Relaxed structures from a DFT study of Ge on Al's site next to S on N's site in AlN (P63mc)

They can include metastable forms and reference structures, such as a clean host or a free molecule. Learned potentials proposed many of the starting structures, and made any amorphous part.

A periodic cell (Al149GeN149S, charge +2), relaxed in r2SCAN:
300
Lattice="15.5355 0 0 -7.7677 13.4541 0 0 0 14.9367" pbc="T T T"
Al -0.001 1.796 0
Al 3.106 1.796 0
Al 6.212 1.79 0.001
Al 9.32 1.786 0.003
Al 12.428 1.79 0.001
Al -1.55 4.482 0.002
Al 1.552 4.485 -0.001
Al 4.654 4.482 0.002
Al 0.004 7.177 0.001
Al 3.101 7.177 0.001
Al 9.32 7.173 0.026
Al -1.546 9.871 0.005
Al 1.552 9.868 0.001
Al 4.651 9.871 0.005
Al -6.216 12.565 0.003
Al -3.103 12.562 0.002
Al 0.001 12.558 0
Al 3.104 12.558 0
Al 6.208 12.562 0.002
N -0.001 1.795 1.9
N 3.106 1.795 1.9
N 6.212 1.789 1.899
N 9.32 1.79 1.902
N 12.427 1.789 1.899
N -1.553 4.484 1.901
N 1.552 4.485 1.899
N 4.658 4.484 1.901
N 7.762 4.463 1.884
N 10.878 4.463 1.884
N -3.087 7.183 1.886
N 0.003 7.178 1.9
N 3.101 7.178 1.9
N 6.192 7.183 1.886
N -4.645 9.882 1.892
N -1.55 9.869 1.904
N 1.552 9.868 1.9
N 4.655 9.869 1.904
N 7.749 9.882 1.892
N -6.216 12.56 1.903
N -3.104 12.561 1.901
N 0 12.557 1.9
N 3.105 12.557 1.9
N 6.208 12.561 1.901
N 9.32 7.175 1.972
Al 7.711 6.245 2.426
Al 10.929 6.245 2.426
Al 9.32 9.028 2.419
Al 1.552 0.904 2.487
Al 4.659 0.9 2.486
Al 7.766 0.894 2.488
Al 10.873 0.894 2.488
Al 13.981 0.9 2.486
Al 0.002 3.587 2.487
Al 3.103 3.587 2.487
Al 6.204 3.576 2.484
Al 9.32 3.579 2.482
Al 12.436 3.576 2.484
Al -1.539 6.276 2.484
Al 1.552 6.277 2.486
Al 4.644 6.276 2.484
Al -3.097 8.972 2.48
Al 0.004 8.971 2.488
Al 3.101 8.971 2.488
Al 6.201 8.972 2.48
Al -4.655 11.678 2.481
Al -1.55 11.664 2.488
Al 1.552 11.661 2.487
Al 4.655 11.664 2.488
Al 7.76 11.678 2.481
N 7.726 6.255 4.324
N 10.914 6.255 4.324
N 9.32 9.014 4.324
N 1.552 0.9 4.389
N 4.657 0.898 4.386
N 7.767 0.897 4.389
N 10.873 0.897 4.389
N 13.983 0.898 4.386
N 0.001 3.587 4.388
N 3.104 3.587 4.388
N 6.207 3.582 4.386
N 9.32 3.593 4.39
N 12.433 3.582 4.386
N -1.547 6.277 4.387
N 1.552 6.277 4.385
N 4.652 6.277 4.387
N -3.113 8.967 4.395
N -0.002 8.97 4.39
N 3.106 8.97 4.39
N 6.218 8.967 4.395
N -4.66 11.669 4.389
N -1.555 11.66 4.39
N 1.552 11.661 4.388
N 4.659 11.66 4.39
N 7.765 11.669 4.389
Al 9.32 7.171 4.497
Al -4.658 9.881 4.923
Al 7.762 9.881 4.923
Al -0.002 1.796 4.974
Al 3.106 1.796 4.974
Al 6.212 1.787 4.97
Al 9.32 1.791 4.976
Al 12.428 1.787 4.97
Al -1.549 4.481 4.972
Al 1.552 4.485 4.974
Al 4.653 4.481 4.972
Al 7.756 4.472 4.961
Al 10.884 4.472 4.961
Al -3.094 7.168 4.961
Al 0.007 7.177 4.971
Al 3.098 7.177 4.971
Al 6.198 7.168 4.961
Al -1.549 9.87 4.973
Al 1.552 9.87 4.975
Al 4.653 9.87 4.973
Al -6.216 12.569 4.97
Al -3.1 12.565 4.969
Al 0.002 12.557 4.975
Al 3.102 12.557 4.975
Al 6.205 12.565 4.969
S 9.32 7.157 6.797
N -0.003 1.793 6.877
N 3.107 1.793 6.877
N 6.21 1.775 6.872
N 9.32 1.794 6.879
N 12.43 1.775 6.872
N 7.74 4.445 6.876
N 10.9 4.445 6.876
N -1.551 4.482 6.88
N 1.552 4.486 6.877
N 4.656 4.482 6.88
N -3.057 7.172 6.877
N 0.016 7.183 6.873
N 3.089 7.183 6.873
N 6.161 7.172 6.877
N -4.656 9.908 6.877
N -1.561 9.869 6.878
N 1.552 9.871 6.876
N 4.666 9.869 6.878
N 7.76 9.908 6.877
N -6.216 12.563 6.88
N -3.098 12.563 6.872
N 0.001 12.555 6.876
N 3.104 12.555 6.876
N 6.203 12.563 6.872
Al 1.552 0.914 7.469
Al 4.659 0.9 7.467
Al 7.768 0.89 7.467
Al 10.872 0.89 7.467
Al 13.98 0.9 7.467
Al 6.183 3.541 7.468
Al 12.457 3.541 7.468
Al 0.006 3.584 7.468
Al 3.099 3.584 7.468
Al 9.32 3.574 7.477
Al -1.496 6.272 7.47
Al 1.552 6.277 7.468
Al 4.6 6.272 7.47
Al -3.073 8.958 7.486
Al 0.007 8.974 7.466
Al 3.098 8.974 7.466
Al 6.178 8.958 7.486
Al -4.642 11.735 7.48
Al -1.546 11.665 7.469
Al 1.552 11.662 7.468
Al 4.651 11.665 7.469
Al 7.746 11.735 7.48
Al 7.502 6.126 7.582
Al 11.138 6.126 7.582
Ge 9.32 9.211 7.56
N 1.552 0.897 9.366
N 4.657 0.897 9.366
N 7.765 0.897 9.366
N 10.875 0.897 9.366
N 13.982 0.897 9.366
N 0 3.587 9.366
N 3.105 3.587 9.366
N 6.211 3.585 9.368
N 9.32 3.592 9.377
N 12.429 3.585 9.368
N -1.552 6.28 9.369
N 1.552 6.278 9.366
N 4.657 6.28 9.369
N 7.742 6.266 9.413
N 10.898 6.266 9.413
N -3.115 8.968 9.376
N -0.002 8.969 9.365
N 3.107 8.969 9.365
N 6.219 8.968 9.376
N 9.32 9.002 9.398
N -4.662 11.663 9.37
N -1.557 11.661 9.367
N 1.552 11.66 9.367
N 4.661 11.661 9.367
N 7.766 11.663 9.37
Al -0.001 1.796 9.961
Al 3.106 1.796 9.961
Al 6.212 1.787 9.963
Al 9.32 1.785 9.96
Al 12.428 1.787 9.963
Al -1.548 4.481 9.963
Al 1.552 4.484 9.96
Al 4.653 4.481 9.963
Al 7.761 4.453 9.998
Al 10.879 4.453 9.998
Al 9.32 7.143 9.979
Al -3.081 7.182 10.003
Al 0.007 7.178 9.963
Al 3.098 7.178 9.963
Al 6.185 7.182 10.003
Al -4.618 9.899 10.011
Al -1.542 9.873 9.963
Al 1.552 9.869 9.959
Al 4.646 9.873 9.963
Al 7.722 9.899 10.011
Al -6.216 12.57 9.971
Al -3.098 12.567 9.967
Al 0.001 12.558 9.959
Al 3.103 12.558 9.959
Al 6.203 12.567 9.967
N -0.001 1.794 11.857
N 3.106 1.794 11.857
N 6.213 1.793 11.858
N 9.32 1.792 11.856
N 12.427 1.793 11.858
N -1.554 4.485 11.858
N 1.552 4.485 11.857
N 4.659 4.485 11.858
N 7.766 4.483 11.881
N 10.874 4.483 11.881
N -3.105 7.178 11.883
N -0.001 7.177 11.858
N 3.105 7.177 11.858
N 6.209 7.178 11.883
N 9.32 7.183 11.86
N -4.664 9.867 11.881
N -1.555 9.867 11.857
N 1.552 9.867 11.856
N 4.66 9.867 11.857
N 7.768 9.867 11.881
N -6.216 12.558 11.862
N -3.109 12.557 11.86
N -0.002 12.557 11.857
N 3.106 12.557 11.857
N 6.213 12.556 11.86
Al 7.766 0.895 12.45
Al 10.874 0.895 12.45
Al 0.001 3.587 12.449
Al 3.103 3.587 12.449
Al 1.552 6.278 12.45
Al 1.552 11.661 12.448
Al 1.552 0.903 12.452
Al 4.658 0.899 12.451
Al 13.981 0.899 12.451
Al 6.204 3.582 12.456
Al 9.32 3.575 12.461
Al 12.436 3.582 12.456
Al -1.543 6.274 12.457
Al 4.648 6.274 12.457
Al 7.763 6.277 12.468
Al 10.877 6.277 12.468
Al -3.096 8.974 12.466
Al 0.002 8.97 12.451
Al 3.102 8.97 12.451
Al 6.201 8.974 12.466
Al 9.32 8.97 12.481
Al -4.661 11.674 12.462
Al -1.551 11.663 12.452
Al 4.656 11.663 12.452
Al 7.765 11.674 12.462
N 1.552 0.899 14.348
N 4.658 0.898 14.348
N 7.766 0.896 14.347
N 10.874 0.896 14.347
N 13.982 0.898 14.347
N 0 3.587 14.347
N 3.104 3.587 14.347
N 6.207 3.585 14.348
N 9.32 3.58 14.35
N 12.433 3.585 14.348
N -1.549 6.276 14.349
N 1.552 6.278 14.347
N 4.653 6.276 14.349
N -0.001 8.97 14.348
N 3.105 8.97 14.348
N -1.554 11.661 14.349
N 1.552 11.66 14.347
N 4.659 11.661 14.349
N 7.77 6.281 14.37
N 10.87 6.281 14.37
N -3.103 8.974 14.353
N 6.207 8.974 14.353
N 9.32 8.967 14.379
N -4.662 11.667 14.352
N 7.766 11.667 14.352
Al 7.763 4.468 14.926
Al 10.877 4.468 14.926
Al -3.093 7.18 14.928
Al 6.197 7.18 14.928
Al -4.648 9.878 14.933
Al 7.753 9.878 14.933

A periodic cell (Al149GeN149S), relaxed in r2SCAN:
300
Lattice="15.5355 0 0 -7.7677 13.4541 0 0 0 14.9367" pbc="T T T"
Al 3.112 1.793 0
Al 6.22 1.786 0.01
Al 1.553 4.485 0.005
Al 4.662 4.483 0.004
Al -3.109 7.181 -0.001
Al 0.002 7.181 0
Al 3.106 7.178 0.004
Al 6.212 7.175 0.001
Al 1.55 9.876 0.01
Al -6.211 12.554 -0.001
N 9.202 1.937 1.775
N 3.171 12.383 1.775
N -0.068 12.518 1.846
S 12.257 1.695 1.936
N 0.026 1.787 1.903
N 3.116 1.797 1.899
N 6.208 1.782 1.91
N -1.547 4.512 1.903
N 1.548 4.482 1.906
N 4.659 4.484 1.902
N 7.752 4.515 1.899
N 10.857 4.549 1.895
N -3.108 7.182 1.904
N 0.006 7.182 1.899
N 3.105 7.175 1.902
N 6.209 7.173 1.899
N 9.309 7.191 1.897
N 4.678 9.838 1.899
N 7.775 9.849 1.897
N -4.663 9.866 1.9
N -1.564 9.854 1.898
N 1.54 9.867 1.91
N 6.26 12.51 1.895
N -6.209 12.554 1.904
N -3.123 12.555 1.898
Al 1.589 0.893 2.492
Al 4.666 0.894 2.491
Al 7.778 0.857 2.508
Al -0.001 3.588 2.5
Al 3.11 3.589 2.49
Al 6.217 3.579 2.487
Al 9.306 3.63 2.483
Al -1.539 6.312 2.492
Al 1.555 6.281 2.49
Al 4.659 6.278 2.488
Al 7.758 6.29 2.491
Al 10.856 6.326 2.493
Al -3.11 8.974 2.492
Al -0.001 8.977 2.491
Al 3.101 8.977 2.487
Al 6.219 8.956 2.491
Al 9.323 8.971 2.491
Al -1.576 11.648 2.48
Al 4.689 11.626 2.483
Al 7.799 11.621 2.493
Al -4.659 11.657 2.492
Al 1.523 11.69 2.508
Al 14.166 0.77 2.582
Al 12.41 3.811 2.582
Ge 10.225 0.522 2.743
N 1.559 0.896 4.392
N 4.651 0.896 4.393
N 7.736 0.914 4.438
N 14.02 0.884 4.439
N -0.001 3.588 4.401
N 3.105 3.588 4.391
N 6.209 3.593 4.391
N 9.323 3.588 4.395
N 12.436 3.628 4.439
N -1.552 6.284 4.392
N 1.552 6.278 4.391
N 4.66 6.279 4.389
N 7.768 6.283 4.392
N 10.872 6.285 4.396
N -3.109 8.971 4.392
N -0.006 8.962 4.393
N 3.109 8.963 4.391
N 6.218 8.968 4.392
N 9.323 8.971 4.391
N 1.552 11.625 4.438
N -4.661 11.659 4.392
N -1.555 11.66 4.387
N 4.661 11.662 4.395
N 7.772 11.655 4.396
N 10.898 0.911 4.593
Al 0.027 1.801 5.013
Al 3.11 1.795 4.984
Al 6.193 1.803 4.992
Al 9.292 1.809 5.048
Al 12.462 1.814 5.012
Al -1.534 4.506 5.013
Al 1.559 4.488 4.983
Al 4.659 4.488 4.978
Al 7.761 4.488 4.978
Al 10.858 4.497 5.012
Al -3.107 7.181 4.984
Al 0.002 7.178 4.984
Al 3.109 7.174 4.978
Al 6.212 7.175 4.981
Al 9.317 7.181 4.984
Al 1.55 9.844 4.992
Al -4.66 9.867 4.982
Al -1.552 9.869 4.979
Al 4.66 9.86 4.978
Al 7.769 9.86 4.984
Al 3.105 12.525 5.048
Al 6.216 12.537 5.012
Al -6.21 12.555 4.984
Al -3.105 12.558 4.979
Al 0.002 12.559 4.987
N 0.012 1.798 6.901
N 3.105 1.796 6.882
N 6.2 1.801 6.892
N 9.307 1.807 6.93
N 12.454 1.809 6.913
N -1.544 4.493 6.901
N 1.556 4.487 6.882
N 4.657 4.487 6.879
N 7.763 4.489 6.879
N 10.872 4.49 6.902
N -3.106 7.177 6.882
N 0.001 7.173 6.882
N 3.107 7.172 6.879
N 6.212 7.175 6.879
N 9.32 7.178 6.881
N -4.661 9.866 6.881
N -1.554 9.865 6.88
N 1.552 9.851 6.892
N 4.662 9.861 6.879
N 7.769 9.864 6.881
N 3.111 12.539 6.93
N -6.213 12.558 6.882
N -3.109 12.558 6.88
N -0.004 12.556 6.89
N 6.217 12.553 6.902
Al 1.563 0.895 7.479
Al 4.655 0.897 7.473
Al 7.75 0.896 7.475
Al 10.882 0.901 7.462
Al 13.993 0.898 7.487
Al 0.009 3.593 7.483
Al 3.109 3.589 7.472
Al 6.208 3.593 7.471
Al 9.311 3.601 7.487
Al 12.435 3.598 7.487
Al -1.551 6.288 7.479
Al 1.555 6.28 7.472
Al 4.659 6.278 7.47
Al 7.765 6.282 7.468
Al 10.874 6.289 7.474
Al -3.107 8.972 7.469
Al -0.003 8.965 7.473
Al 3.108 8.963 7.471
Al 6.215 8.966 7.468
Al 9.322 8.97 7.472
Al 1.543 11.646 7.475
Al 4.667 11.646 7.487
Al -4.659 11.66 7.469
Al -1.557 11.659 7.469
Al 7.776 11.655 7.474
N 1.559 0.895 9.373
N 4.655 0.896 9.369
N 7.756 0.894 9.369
N 10.878 0.899 9.372
N 13.989 0.897 9.384
N 0.005 3.591 9.376
N 3.107 3.588 9.372
N 6.21 3.592 9.368
N 9.315 3.601 9.375
N 12.431 3.595 9.384
N -1.553 6.285 9.373
N 1.553 6.279 9.372
N 4.659 6.278 9.37
N 7.766 6.283 9.366
N 10.875 6.289 9.368
N -3.109 8.97 9.367
N -0.004 8.966 9.369
N 3.108 8.964 9.368
N 6.217 8.967 9.366
N 9.322 8.97 9.369
N 4.668 11.649 9.375
N -4.661 11.659 9.367
N -1.561 11.657 9.366
N 1.545 11.652 9.369
N 7.776 11.656 9.368
Al 9.31 1.798 9.933
Al 10.87 4.497 9.948
Al 3.104 12.546 9.933
Al 6.222 12.548 9.948
Al -0.007 12.553 9.949
Al 0.011 1.797 9.956
Al 3.109 1.795 9.964
Al 6.206 1.797 9.954
Al 12.43 1.795 9.955
Al -1.545 4.493 9.956
Al 1.558 4.488 9.965
Al 4.659 4.486 9.963
Al 7.758 4.492 9.958
Al -3.107 7.181 9.961
Al 0.001 7.177 9.964
Al 3.107 7.174 9.963
Al 6.212 7.175 9.959
Al 9.318 7.179 9.958
Al -4.661 9.867 9.958
Al -1.555 9.865 9.956
Al 1.552 9.859 9.954
Al 4.661 9.855 9.958
Al 7.768 9.863 9.958
Al -6.21 12.555 9.961
Al -3.11 12.557 9.956
N 6.203 1.799 11.848
N 9.303 1.803 11.826
N 7.756 4.492 11.85
N 10.87 4.5 11.837
N 1.552 9.855 11.848
N 4.66 9.853 11.85
N 3.105 12.537 11.826
N 6.225 12.546 11.837
N -0.008 12.553 11.841
N 0.013 1.799 11.851
N 3.107 1.796 11.862
N 12.43 1.795 11.873
N -1.543 4.494 11.851
N 1.555 4.486 11.864
N 4.658 4.486 11.862
N -3.107 7.178 11.858
N 0.001 7.176 11.862
N 3.106 7.174 11.862
N 6.211 7.174 11.857
N 9.317 7.178 11.856
N -4.661 9.867 11.856
N -1.555 9.862 11.852
N 7.767 9.863 11.856
N -6.213 12.557 11.858
N -3.112 12.559 11.852
Al 1.56 0.895 12.449
Al 4.661 0.897 12.449
Al 7.754 0.894 12.423
Al 10.839 0.877 12.373
Al 14.008 0.879 12.4
Al 0.003 3.59 12.448
Al 6.211 3.587 12.45
Al 9.315 3.601 12.415
Al 12.426 3.62 12.4
Al -1.552 6.286 12.449
Al 7.764 6.28 12.447
Al 10.871 6.288 12.443
Al -3.107 8.972 12.447
Al 0 8.971 12.449
Al 3.104 8.968 12.45
Al 6.213 8.966 12.447
Al 9.321 8.97 12.445
Al 4.668 11.649 12.415
Al -4.659 11.66 12.447
Al -1.561 11.657 12.435
Al 1.544 11.65 12.423
Al 7.773 11.653 12.443
Al 3.108 3.589 12.453
Al 1.554 6.28 12.453
Al 4.659 6.278 12.451
N 1.554 0.896 14.35
N 4.66 0.896 14.347
N 7.753 0.89 14.311
N 10.832 0.873 14.254
N 14 0.881 14.3
N 9.324 3.616 14.3
N 12.423 3.612 14.3
N -1.555 6.281 14.35
N 4.658 6.278 14.35
N 7.765 6.282 14.345
N 10.874 6.289 14.342
N -3.11 8.969 14.345
N -0.002 8.97 14.347
N 6.216 8.966 14.345
N 9.323 8.971 14.343
N 4.686 11.649 14.3
N -4.663 11.659 14.345
N -1.571 11.65 14.324
N 1.54 11.652 14.311
N 7.776 11.655 14.342
N -0.007 3.585 14.354
N 3.105 3.588 14.352
N 6.215 3.585 14.35
N 1.552 6.277 14.352
N 3.104 8.972 14.35
Al 12.403 1.78 14.623
Al -0.001 1.789 14.93
Al 9.301 1.815 14.867
Al -1.559 4.488 14.93
Al 7.769 4.487 14.934
Al 10.866 4.497 14.921
Al 9.316 7.18 14.932
Al -4.661 9.867 14.935
Al -1.556 9.867 14.934
Al 4.662 9.867 14.934
Al 7.768 9.861 14.932
Al -0.016 12.549 14.906
Al 3.115 12.53 14.867
Al 6.219 12.544 14.921
Al -3.108 12.555 14.934

A periodic cell (Al149GeN149S, charge -1, net moment 1 μB), relaxed in r2SCAN:
300
Lattice="15.5355 0 0 -7.7677 13.4541 0 0 0 14.9367" pbc="T T T"
Al 0 1.794 0.002
Al 3.105 1.789 0.001
Al 6.211 1.781 0.003
Al 9.323 1.784 -0.001
Al 12.431 1.791 0
Al -1.55 4.484 0
Al 1.548 4.482 0.004
Al -3.098 7.179 -0.001
Al -0.005 7.177 0.009
Al 3.085 7.182 0.003
Al -4.651 9.875 0.003
Al -1.555 9.868 0.004
Al 1.546 9.87 0.008
Al 4.644 9.882 0.003
Al -6.211 12.561 0.001
Al -3.107 12.557 0.003
Al -0.003 12.557 0.004
Al 3.103 12.561 0.009
Al 6.213 12.563 0.004
N 7.769 4.465 1.837
N 9.338 7.184 1.837
N 0 1.793 1.901
N 3.106 1.788 1.9
N 6.214 1.775 1.894
N 9.322 1.776 1.89
N 12.431 1.788 1.897
N -1.547 4.485 1.897
N 1.551 4.484 1.903
N 4.644 4.465 1.875
N 10.89 4.476 1.879
N -3.092 7.183 1.89
N -0.003 7.178 1.907
N 3.081 7.187 1.892
N 6.206 7.18 1.884
N -4.645 9.876 1.895
N -1.552 9.868 1.904
N 1.548 9.869 1.908
N 4.638 9.882 1.892
N 7.776 9.89 1.876
N -6.21 12.56 1.9
N -3.106 12.556 1.902
N -0.001 12.554 1.904
N 3.103 12.558 1.907
N 6.213 12.559 1.903
Al 6.211 3.581 2.441
Al 9.328 3.581 2.442
Al 4.63 6.26 2.412
Al 7.797 6.261 2.378
Al 10.884 6.275 2.442
Al 6.214 9.005 2.412
Al 9.325 8.975 2.441
Al 1.554 0.897 2.49
Al 4.662 0.894 2.492
Al 7.77 0.895 2.493
Al 10.874 0.899 2.493
Al 13.982 0.898 2.492
Al -0.001 3.587 2.492
Al 3.101 3.58 2.489
Al 12.435 3.584 2.48
Al -1.556 6.278 2.493
Al 1.545 6.278 2.495
Al -3.105 8.968 2.493
Al -0.003 8.97 2.497
Al 3.101 8.973 2.494
Al -4.658 11.66 2.492
Al -1.554 11.66 2.494
Al 1.551 11.662 2.497
Al 4.657 11.668 2.495
Al 7.771 11.668 2.489
N 6.192 3.579 4.33
N 9.342 3.579 4.327
N 4.625 6.253 4.303
N 7.798 6.26 4.259
N 10.893 6.265 4.328
N 6.219 9.012 4.303
N 9.318 8.992 4.33
N 1.553 0.897 4.388
N 4.66 0.894 4.39
N 7.771 0.9 4.393
N 10.877 0.899 4.39
N 13.985 0.896 4.39
N 0.003 3.585 4.39
N 3.098 3.58 4.387
N 12.448 3.576 4.369
N -1.554 6.276 4.39
N 1.549 6.277 4.395
N -3.109 8.964 4.393
N 0 8.97 4.396
N 3.111 8.967 4.399
N -4.659 11.662 4.39
N -1.552 11.659 4.394
N 1.553 11.66 4.396
N 4.659 11.664 4.395
N 7.769 11.671 4.387
Al 6.216 7.174 4.621
Al 7.769 4.468 4.88
Al 10.886 4.478 4.941
Al 9.336 7.182 4.88
Al 0.001 1.793 4.979
Al 3.107 1.789 4.976
Al 6.216 1.803 4.974
Al 9.324 1.812 4.985
Al 12.431 1.794 4.978
Al -1.553 4.482 4.978
Al 1.552 4.482 4.98
Al 4.661 4.479 4.952
Al -3.122 7.163 4.985
Al -0.007 7.174 4.981
Al 3.114 7.168 4.975
Al -4.668 9.86 4.974
Al -1.559 9.864 4.984
Al 1.553 9.866 4.987
Al 4.67 9.864 4.975
Al 7.772 9.869 4.952
Al -6.21 12.559 4.976
Al -3.106 12.556 4.982
Al -0.001 12.562 4.984
Al 3.104 12.564 4.981
Al 6.215 12.559 4.98
N 7.763 4.31 6.711
N 9.469 7.266 6.712
N 10.936 4.449 6.826
S 6.265 7.146 6.824
N 0.004 1.791 6.88
N 3.102 1.778 6.877
N 6.203 1.783 6.876
N 9.338 1.794 6.885
N 12.441 1.782 6.879
N 4.623 4.447 6.868
N -1.538 4.479 6.879
N 1.549 4.479 6.885
N -3.099 7.16 6.885
N -0.018 7.179 6.879
N 3.05 7.169 6.885
N -4.658 9.881 6.876
N -1.558 9.866 6.882
N 1.551 9.867 6.886
N 4.637 9.919 6.885
N 7.782 9.917 6.868
N -6.203 12.569 6.877
N -3.106 12.556 6.88
N -0.002 12.561 6.882
N 3.095 12.571 6.879
N 6.217 12.563 6.885
Al 6.221 3.589 7.45
Al 9.323 8.963 7.45
Al 1.555 0.896 7.471
Al 4.663 0.892 7.467
Al 7.775 0.912 7.464
Al 10.874 0.907 7.471
Al 13.986 0.9 7.472
Al -0.001 3.582 7.472
Al 3.088 3.553 7.471
Al 9.35 3.617 7.484
Al 12.446 3.577 7.461
Al 10.864 6.239 7.484
Al -1.563 6.273 7.471
Al 1.506 6.274 7.473
Al -3.117 8.955 7.464
Al -0.008 8.97 7.47
Al 3.104 8.971 7.477
Al -4.655 11.661 7.467
Al -1.554 11.66 7.468
Al 1.549 11.666 7.47
Al 4.641 11.703 7.473
Al 7.788 11.693 7.471
Al 4.464 6.165 7.56
Al 6.213 9.196 7.56
Ge 8.313 5.963 7.703
N 1.554 0.897 9.37
N 4.66 0.898 9.367
N 7.767 0.894 9.369
N 10.881 0.892 9.371
N 13.986 0.897 9.372
N 0.002 3.584 9.372
N 3.11 3.586 9.375
N 6.227 3.603 9.364
N 9.326 3.557 9.412
N 12.431 3.586 9.367
N -1.546 6.275 9.371
N 1.542 6.276 9.373
N 4.623 6.274 9.42
N 10.904 6.29 9.412
N 9.314 8.95 9.364
N -3.105 8.971 9.369
N -0.003 8.969 9.371
N 3.103 8.971 9.382
N 6.199 9.004 9.42
N -4.662 11.66 9.367
N -1.555 11.661 9.368
N 1.552 11.662 9.371
N 4.657 11.671 9.373
N 7.77 11.659 9.375
Al 0.001 1.793 9.961
Al 3.109 1.79 9.961
Al 6.218 1.8 9.953
Al 9.325 1.779 9.973
Al 12.428 1.796 9.959
Al -1.556 4.484 9.959
Al 1.552 4.482 9.963
Al 4.672 4.475 9.991
Al 10.869 4.488 9.971
Al -3.093 7.179 9.973
Al -0.008 7.176 9.964
Al 3.076 7.182 9.994
Al -4.664 9.859 9.953
Al -1.558 9.869 9.958
Al 1.545 9.871 9.962
Al 4.639 9.889 9.994
Al 7.782 9.861 9.991
Al -6.21 12.557 9.961
Al -3.107 12.557 9.956
Al -0.004 12.559 9.958
Al 3.102 12.563 9.964
Al 6.215 12.559 9.963
Al 7.781 4.468 10.067
Al 6.161 7.206 10.078
Al 9.342 7.173 10.067
N 7.725 6.303 10.184
N 0.001 1.793 11.86
N 3.104 1.791 11.859
N 6.202 1.775 11.854
N 9.331 1.763 11.871
N 12.432 1.79 11.859
N -1.549 4.483 11.859
N 1.549 4.484 11.861
N 4.656 4.481 11.884
N 10.882 4.48 11.874
N -3.076 7.182 11.871
N -0.003 7.179 11.861
N 3.067 7.181 11.882
N -4.651 9.886 11.854
N -1.552 9.871 11.858
N 1.544 9.871 11.861
N 4.636 9.898 11.882
N 7.768 9.872 11.884
N -6.213 12.561 11.859
N -3.107 12.557 11.855
N -0.003 12.554 11.858
N 3.102 12.558 11.861
N 6.213 12.561 11.861
N 7.767 4.368 11.969
N 9.422 7.234 11.97
N 6.08 7.253 11.982
Al 7.75 6.289 12.217
Al 4.657 0.89 12.446
Al 7.765 0.894 12.447
Al 13.983 0.899 12.45
Al -0.002 3.585 12.45
Al 12.433 3.585 12.448
Al -3.106 8.973 12.447
Al -4.657 11.667 12.446
Al -1.555 11.661 12.447
Al 1.552 0.897 12.45
Al 10.88 0.89 12.454
Al 3.099 3.582 12.451
Al 6.202 3.556 12.482
Al 9.339 3.556 12.474
Al -1.546 6.277 12.454
Al 1.532 6.275 12.459
Al 4.614 6.282 12.495
Al 10.911 6.279 12.474
Al -0.006 8.971 12.451
Al 3.094 8.977 12.46
Al 6.188 9.008 12.495
Al 9.343 8.996 12.482
Al 1.549 11.664 12.451
Al 4.652 11.68 12.459
Al 7.768 11.67 12.451
N 1.552 0.898 14.348
N 4.655 0.891 14.346
N 7.765 0.891 14.346
N 13.985 0.898 14.348
N 0 3.584 14.348
N 3.09 3.578 14.345
N 12.443 3.579 14.345
N 7.76 6.283 14.283
N -3.104 8.974 14.346
N -4.659 11.668 14.346
N -1.554 11.66 14.349
N 7.767 11.679 14.345
N 10.881 0.891 14.35
N 6.19 3.566 14.366
N 9.345 3.569 14.363
N -1.546 6.276 14.351
N 1.539 6.275 14.354
N 4.628 6.268 14.385
N 10.903 6.267 14.363
N -0.003 8.97 14.352
N 3.096 8.975 14.353
N 6.207 9.002 14.385
N 9.328 9.001 14.366
N 1.551 11.662 14.352
N 4.657 11.674 14.354
Al 4.645 4.468 14.929
Al 7.769 4.492 14.859
Al 10.889 4.476 14.929
Al 6.221 7.171 14.879
Al 9.316 7.171 14.859
Al 7.774 9.888 14.929
